FeTe (Cmcm); WC (remark: not the ground state); net moment 0.0 μB/atom